When MgCdGa₄O₈ (space group F4̄3m) is calculated with MACE-MPA-0 (machine-learned potential), the K0 is 155 GPa.